First-principles data

Cd2AsI, 2D slab by DFT (PBE) -> lattice constant a 4.555 Å, average nearest-neighbor distance 2.713 Å, vertical distance between the top and bottom atoms 4.184 Å
MgHfAs2 (space group I-42d) by rVV10 -> E_form -0.5 eV atom⁻¹
CuZnS2 (space group Pmc21) by DFT (PBE) -> E_form -0.4 eV atom⁻¹
tetragonal manganous sulfide (MnS) (space group I-4m2), biaxially strained by -1% in the (001) plane by hybrid DFT (HSE06) -> theoretical band-gap energy 3.3 eV